First-principles data

- Os (P63/mmc), Fe migration by the vacancy mechanism, on Os's site, paired with a vacancy of Os: DFT (r2SCAN) (remark: this method missed its lab check on differences between solutes) E_a for diffusion, equilibrium c_v 6.04 eV, activation energy for diffusion with a frozen-in vacancy concentration 2.76 eV
- W (Pm-3n), Y migration by the vacancy mechanism, on W's site, paired with a vacancy of W: PBEsol on r2SCAN geometries (remark: the same calculation in r2SCAN missed its lab check on differences between solutes) E_a for diffusion, equilibrium c_v 5.84 eV, activation energy for diffusion with a frozen-in vacancy concentration 2.08 eV
- Ni2Al3 (P-3m1, #164), vacancy-mediated Co diffusion, on Ni's site, paired with a vacancy of Ni, rich limits set by the pure elements or spontaneous vacancies, ignoring other compounds: DFT (r2SCAN) (remark: this method missed its lab check; diffusion in real samples may be far faster) activation energy of diffusion with equilibrium vacancies, Ni-rich 4.73 eV, activation energy of diffusion with equilibrium vacancies, Al-rich 3.13 eV
- Nb2N (P-31m, #162), vacancy-mediated Sn diffusion, on Nb's site, paired with a vacancy of Nb, rich limits set by the pure elements or spontaneous vacancies, ignoring other compounds: RPBE on r2SCAN geometries (remark: the same calculation in r2SCAN missed its lab check; diffusion in real samples may be far faster) activation energy of diffusion with equilibrium vacancies, Nb-rich 5.38 eV, activation energy of diffusion with equilibrium vacancies, N-rich 4.16 eV
- Re (P63/mmc, #194), vacancy-mediated Mg diffusion, on Re's site, paired with a vacancy of Re: optB86b-vdW on r2SCAN geometries (remark: the same calculation in r2SCAN missed its lab check on differences between solutes) E_a for diffusion, equilibrium c_v 4.81 eV, activation energy for diffusion with a frozen-in vacancy concentration 1.47 eV
- RhSi (Pnma, #62), vacancy-mediated Ni diffusion, on Rh's site, paired with a vacancy of Rh, axes b < a < c, rich limits set by the pure elements or spontaneous vacancies, ignoring other compounds: PBEsol on r2SCAN geometries (remark: the same calculation in r2SCAN missed its lab check; diffusion in real samples may be far faster) activation energy of diffusion with equilibrium vacancies, Rh-rich 5.47 eV, activation energy of diffusion with equilibrium vacancies, Si-rich 3.70 eV
- Ag (Fm-3m), Ag migration by the vacancy mechanism, self-diffusion: PBEsol on r2SCAN geometries E_a for diffusion, equilibrium c_v 1.70 eV
- OsAl (Pm-3m), Na migration by the vacancy mechanism, on Al's site, paired with a vacancy of Al, rich limits set by the pure elements or spontaneous vacancies, ignoring other compounds: optB86b-vdW on r2SCAN geometries (remark: the same calculation in r2SCAN missed its lab check; a lower, disordered structure isn't counted; diffusion in real samples may be far faster) activation energy of diffusion with equilibrium vacancies, Os-rich 4.99 eV, activation energy of diffusion with equilibrium vacancies, Al-rich 5.73 eV
- TiC (Fm-3m, #225), vacancy-mediated Cd diffusion, on Ti's site, paired with a vacancy of Ti, rich limits set by the pure elements or spontaneous vacancies, ignoring other compounds: PBEsol on r2SCAN geometries (remark: the same calculation in r2SCAN missed its lab check; a lower path may be missing; diffusion in real samples may be far faster) activation energy of diffusion with equilibrium vacancies, Ti-rich 6.83 eV, activation energy of diffusion with equilibrium vacancies, C-rich 6.16 eV
- Nb4N3 (I4/mmm), Fe migration by the vacancy mechanism, on Nb's site, paired with a vacancy of Nb, rich limits set by the pure elements or spontaneous vacancies, ignoring other compounds: DFT (r2SCAN) (remark: this method missed its lab check; diffusion in real samples may be far faster) activation energy of diffusion with equilibrium vacancies, Nb-rich 4.97 eV, activation energy of diffusion with equilibrium vacancies, N-rich 3.34 eV
- VN (P-6m2, #187), vacancy-mediated Fe diffusion, on V's site, paired with a vacancy of V, rich limits set by the pure elements or spontaneous vacancies, ignoring other compounds: optB86b-vdW on r2SCAN geometries (remark: the same calculation in r2SCAN missed its lab check; diffusion in real samples may be far faster) activation energy of diffusion with equilibrium vacancies, V-rich 6.98 eV, activation energy of diffusion with equilibrium vacancies, N-rich 4.25 eV
- WC (P-6m2, #187), vacancy-mediated Pt diffusion, on W's site, paired with a vacancy of W, rich limits set by the pure elements or spontaneous vacancies, ignoring other compounds: optB86b-vdW on r2SCAN geometries (remark: the same calculation in r2SCAN missed its lab check; diffusion in real samples may be far faster) activation energy of diffusion with equilibrium vacancies, W-rich 9.70 eV, activation energy of diffusion with equilibrium vacancies, C-rich 9.21 eV
- TiB2 (P6/mmm, #191), vacancy-mediated Zr diffusion, on Ti's site, paired with a vacancy of Ti, rich limits set by the pure elements or spontaneous vacancies, ignoring other compounds: PBEsol on r2SCAN geometries (remark: the same calculation in r2SCAN missed its lab check; may not be converged with the cell's size; diffusion in real samples may be far faster) activation energy of diffusion with equilibrium vacancies, Ti-rich 12.05 eV, activation energy of diffusion with equilibrium vacancies, B-rich 8.66 eV
- NbN (P-6m2), Ge migration by the vacancy mechanism, on Nb's site, paired with a vacancy of Nb, rich limits set by the pure elements or spontaneous vacancies, ignoring other compounds: optB86b-vdW on r2SCAN geometries (remark: the same calculation in r2SCAN missed its lab check; diffusion in real samples may be far faster) activation energy of diffusion with equilibrium vacancies, Nb-rich 5.92 eV, activation energy of diffusion with equilibrium vacancies, N-rich 3.25 eV
- Pd2Si (P-62m, #189), vacancy-mediated Bi diffusion, on Pd's site, paired with a vacancy of Pd, rich limits set by the pure elements or spontaneous vacancies, ignoring other compounds: PBEsol on r2SCAN geometries (remark: the same calculation in r2SCAN missed its lab check; diffusion in real samples may be far faster) activation energy of diffusion with equilibrium vacancies, Pd-rich 2.61 eV, activation energy of diffusion with equilibrium vacancies, Si-rich 1.46 eV
- NbAl3 (I4/mmm, #139), vacancy-mediated Sc diffusion, on Al's site, paired with a vacancy of Al, rich limits set by the pure elements or spontaneous vacancies, ignoring other compounds: DFT (r2SCAN) (remark: this method missed its lab check; diffusion in real samples may be far faster) activation energy of diffusion with equilibrium vacancies, Nb-rich 3.12 eV, activation energy of diffusion with equilibrium vacancies, Al-rich 3.76 eV